DFT results

the reaction AlFI2* → AlI2* + F* on Al-terminated D023-ZrAl3(110)
functional: optB88-vdW//rev-vdW-DF2
remark: the same calculation in rev-vdW-DF2 missed its lab check
E_a from the adsorbed reactant: 0.47 eV
transition-state energy referenced to the vapour-phase reactant: -2.14 eV

Ta3N5 in non-crystalline form, reaction Ta-N + H2 → Ta-H + H-N of one molecule with one Ta-N bond, single site chosen for a low-energy TS and product: bond length 2.2 Å, Ta under attack bound to 6 N, departing N bound to 3 Ta with angles of 94° and 172° to that bond
functional: PBE0-D3(BJ) on r²SCAN+rVV10 geometries
remark: barely checked against measurements; a learned potential made the glass; probably about 0.2 eV too low, to judge by coupled cluster on molecules; the search is unsure in glasses with a metal; the attacked bond doesn't fully break
E(TS) − E(free molecule) − E(empty glass): 0.55 eV
E_act with respect to the molecule's most favorable state next to the bond: 0.29 eV

wurtzite BeO (P63mc), Ge on Be's site, charge +2
functional: r²SCAN + T-matrix
remark: not checked against measurements; the defect's scattering is probably a little low; a charged defect's resonance can depend on the cell's size
lowest phonon scattering resonance frequency (sharp or broad) from phase-shift analysis: 5.3 THz

a-InGaZnO (In:Ga:Zn = 2:3:1), O atom (neighbours Ga at 1.88 Å (which has 5 O), Zn at 1.97 Å (4 O), Zn at 2.01 Å (4 O), Ga at 2.06 Å (5 O)), melt-quench model no. 5, without defects, 1 eV smearing, energy calibration from the experimental ZnO peak position
functional: r²SCAN with half a core hole
remark: such values missed their lab check; a learned potential made the glass
O K-edge onset energy (σ = 0.25 Mb): 532.82 eV
intensity-weighted mean energy of the O K-edge absorption (528–548 eV): 539.50 eV
oxygen K-edge absorption peak energy (1st of 4 peaks): 534.8 eV
O K-edge absorption peak energy (2nd of 4 peaks): 537.1 eV
oxygen K-edge NEXAFS peak position (3rd peak out of 4): 540.9 eV
energy position of peak 4 of 4 in the O K-edge X-ray absorption near-edge structure: 545.9 eV

β-silicon nitride (#176), Ti-Si pair (TiSi–SiN), charge +3, spin 1, on the N site with 3 Si at a mean 1.74 Å, about Cs symmetry, nucleus: Si with 3 N at 1.70 to 1.75 Å, 2.71 Å from the atom with the most spin, mean of 2 alike
functional: PBEsol on HSE06 geometries
net unpaired spin inside the atomic Voronoi polyhedron: 0.070 electrons

a-InGaZnO (In:Ga:Zn = 1:1:4), O atom (of those within 4 Å) whose 1s level changes most at an O vacancy (charge 0)
functional: LAK ΔSCF on r²SCAN geometries
remark: not checked against measurements; a learned potential made the glass; some sites may ionize in a larger cell; some sites include a lasting rearrangement of the glass
average O 1s binding energy shift of the 3 O atoms coordinated by 1 In, 1 Ga and 2 Zn, with respect to the O average in the defect-free film: 0.06 eV
O 1s ⟨ΔE_b⟩ over the 5 sites with bonds to 4 Zn (zero at the mean O binding energy of the film without defects): -0.05 eV

fluorinated monoclinic HfO2(-111) with a surface F density of 18.3 × 10¹⁴ cm⁻², C atom (bonded to 3 H and C; one of 2 alike) of intact adsorbed acetylacetone (enol), at a coverage of 0.76/nm²
functional: PBEsol ΔSCF on r²SCAN+rVV10 geometries
remark: not checked against measurements; the surface is metastable, as it has a lower form; a bond of the surface opens
core-level shift of C 1s with respect to the C bonded to 3 H and C in gaseous acetylacetone, averaged over 2 such atoms: 1.17 eV

Ru-site Zr in amorphous Ru50Ti50, avg. over sites
functional: RPBE on r²SCAN geometries
remark: not checked against measurements; a learned potential made the glass
substitution energy relative to bulk Zr and bulk Ru: 0.65 eV

adsorption system of AsH3 on hydroxylated In2O3(111) (bixbyite), 3.4 bridging OH nm^-2, molecularly adsorbed at 0.56 per nm²
functional: rev-vdW-DF2//r²SCAN+rVV10
remark: not checked against measurements
E_ads (negative for stable adsorption): -0.44 eV

ZnO (P63mc) with Tl on 6.25% of the Zn sites (2.6×10²¹ cm⁻³), periodic array of neutral dopants, at the undoped r2SCAN lattice, no spin-orbit coupling
functional: r2SCAN
remark: the same calculation in HSE06 missed its lab check
calculated Δ(E_C − E_V) on doping for the host-like band edges: -0.691 eV

amorphous In-Ga-Zn oxide (In:Ga:Zn = 1:3:6), Ga atom (neighbours O at 1.81, 1.83, 1.86 and 1.94 Å; nearest metal Zn at 3.17 Å; 5.26 Å from the defect) at an O vacancy holding one H (charge 0; as H on metal; the missing O was bonded to 1 Ga and 3 Zn; nearest metals Zn at 1.8 Å, Zn at 2.0 Å, Ga at 2.2 Å, Zn at 2.5 Å and Zn at 3.2 Å)
functional: HSE06 on r²SCAN geometries
remark: a learned potential made the glass; this form is never the stable one in HSE06
N_s↑ − N_s↓ in the atom's PAW sphere: 0.008 electrons
α minus β p-electron population in the atom's PAW sphere: 0.010 electrons
n_d↑ − n_d↓ in the atom's PAW sphere: 0.002 electrons

ordered Mg0.125Zn0.875Se (#216), Bi at the Zn position (BiZn), ordered alloy, 4b site with 4 Se nearest neighbors at an average distance of 2.47 Å, under the growth conditions most favorable for the defect, Δμ_Bi = 0 eV and Δμ_Zn = -0.99 eV relative to the elemental phases
functional: r²SCAN with HSE06 band edges
remark: not checked against measurements
formation energy E_f of the defect with charge +2 for a Fermi level at the top of the valence band: -0.10 eV
formation energy E_f of the defect with charge +1 for a Fermi level at the top of the valence band: -0.13 eV
formation energy E_f of the defect with charge -1 for a Fermi level at the top of the valence band: 4.61 eV
E_form (E_F at midgap): 1.12 eV

rhodium aluminide (#221), W at the Rh position (WRh)
functional: r2SCAN
remark: not checked against measurements
heat of solution of tungsten (references: bulk W and bulk Rh): 3.18 eV

AlHI2* → AlHI* + I* step on a θ-CuAl2(101) slab with mixed Al/Cu termination
functional: optB88-vdW//rev-vdW-DF2
remark: this method puts whole depositions too far uphill
ΔE_rxn (species adsorbed separately): -0.09 eV

diamond cubic silicon, Na-Pt pair (Na_i–Pt_Si), charge 0, spin 1/2, about C1 symmetry, nucleus: Si with 3 Si at 2.28 to 2.50 Å, 1 Pt at 2.37 Å and 1 Na at 2.56 Å, 2.37 Å from the atom with the most spin
functional: r²SCAN on HSE06 geometries
remark: the ground state is unsure
net unpaired spin inside the atomic Voronoi polyhedron: 0.053 electrons

clean Cu(100), C atom (bonded to H and 2 C, and to Cu of the surface; one of 3 alike) of intact adsorbed pyridine, at a coverage of 0.99/nm²
functional: PBEsol ΔSCF on r²SCAN+rVV10 geometries
remark: not checked against measurements
core-level C 1s binding-energy shift (relative to C bonded to H and 2 C in gaseous pyridine, a mean over 3 such atoms, after adding the adsorbate-free surface's work function): -1.83 eV

wurtzite ZnO(10-10) hydroxylated to 3.0 terminal and 3.0 bridging OH plus 3.0 adsorbed H2O per nm², N atom (in C6H18HfN3; bonded to 2 C and Hf; one of 3 alike) of the adsorbed product of the step O-H* + Hf(NMe2)4 → O-Hf(NMe2)3* + HNMe2, at a coverage of 0.75/nm²
functional: r²SCAN ΔSCF on r²SCAN+rVV10 geometries
remark: not checked against measurements; the product may have lower forms
N 1s binding energy shift relative to N bonded to 2 C and one Hf in gas-phase TDMAH: -1.04 eV
initial-state N 1s CLS vs N bonded to 2 C and Hf in Hf(NMe2)4(g): -0.17 eV
core-hole screening contribution to the N 1s core-level shift with respect to N bound to 2 C and Hf in gas-phase TDMAH: -0.87 eV

IGZO (#10), vacancy-Mg pair (VZn–MgZn), no cation disorder, net spin moment per supercell 1 μB in charge state -1 and 0 μB in charge state -2
functional: HISS
remark: one charge is never the lowest (negative U); such values missed their lab check
vertical emission energy for radiative electron capture at charge state -1: 0.72 eV
vertical defect-to-conduction-band transition energy, initial charge -2: 3.72 eV
photon energy of vertical emission on hole capture at charge -2, if radiative: 0.33 eV
vertical photoionization energy for hole emission from charge state -1: 3.32 eV

amorphous SiO2 film with Mo(110) top and bottom electrodes and 1.8 × 10¹⁴ cm⁻² of extra oxygen, Mo atom (bonded to 1 O at 2.38 Å, 1 B at 2.44 Å and 9 Mo at 2.61 to 3.19 Å; bonded to the added B; in the electrode's outer plane) at interstitial B (1.7 Å into the amorphous SiO2 from the electrode's outer plane) in a stack
functional: PBEsol ΔSCF on r²SCAN geometries
remark: atoms' shifts narrowly missed their lab check; one small model of the interface; the stack has a lower, rebuilt form; includes a wider rearrangement of the stack
Mo 3d BE shift vs. the same atom without the defect: -0.28 eV
Mo 3d chemical shift due to initial-state effects, relative to the same atom in the defect-free system: -0.25 eV
Mo 3d chemical shift due to final-state effects, relative to the same atom in the defect-free system: -0.03 eV

rhodium silicide (#62), Ti dissolved, Δμ_i ≤ 0 and vacancy E_f ≥ 0 as the only bounds on the rich limits, no limits from other compounds
functional: PBEsol on r²SCAN geometries
remark: the same calculation in r2SCAN missed its lab check; this route is in doubt
equilibrium activation energy Q for diffusion via Rh vacancies in the Rh-rich limit, measured from its lowest-energy site: 7.23 eV
Si-rich equilibrium activation enthalpy of diffusion via V_Rh, with its most stable site as the zero of energy: 3.85 eV

2H-aluminum nitride, H-Sc pair (H_i–Sc_Al), spin magnetic moments of 0 and 1 μB in charge states +1 and 0, respectively, metastable in charge state 0
functional: HSE06
remark: one charge is never the lowest (negative U); such values missed their lab check
PL band width W(0 K) for hole capture by the 0 state: 0.63 eV

the aqueous cleavage of the Si-N bond of SiF2-NH in the ring SiF2NH(SiH2NH) (a cluster model of silicon nitride) by water (helped by H3PO4), 3 further explicit waters, etchant at 1 mol/L, associative path
functional: ωB97M-V/SMD//B3LYP-D4
remark: this method missed its lab check
ΔG(separated reactants → product complex) at 25 °C: -105.6 kJ/mol

non-crystalline Ga-Zn oxide of metal composition Ga:Zn = 1:2, O atom (bonded to 1 Ga and 2 Zn; 2.62 Å from the defect) at interstitial H (charge -1; as H on metal; nearest metals Ga at 1.7 Å, Zn at 1.7 Å, Ga at 2.6 Å, Zn at 2.9 Å and Zn at 3.3 Å)
functional: r2SCAN
remark: such values missed their lab check; a learned potential made the glass; usually not the lowest form at this charge
C_Q(¹⁷O): 5.22 MHz
η (EFG): 0.49

Al2O3-on-germanium system with (001) substrate orientation, O atom (bonded to 2 Al at 1.82 to 1.88 Å and 1 Ge at 1.86 Å; 2.0 Å from the defect's centre; 1.7 Å into the amorphous Al2O3 from the interface) at a Ge dangling bond (backed by three Ge) with added F (charge 0; 0.1 Å into the amorphous Al2O3 from the interface) in a stack
functional: HSE06 ΔSCF
remark: atoms' shifts narrowly missed their lab check; one small model of the interface; includes a wider rearrangement of the stack
O 1s chemical shift from the average binding energy in the bulk-like region of the amorphous Al2O3 in the absence of the defect: -0.11 eV